DFT results

## second transition state in the aqueous cleavage of the Si-N bond of Si(OSiH3)2(NH2)-NHSiH3 (a cluster model of silicon oxynitride) by water (helped by NH3), 3 further explicit waters, etchant at 1 mol/L, associative path; at this point: H transfer
ωB97M-V/SMD//B3LYP-D4 results
Si-N Wiberg bond order (bond to the leaving group): 0.78
IAO charge on the central Si atom: 1.78 e
leaving-nitrogen IAO charge: -1.17 e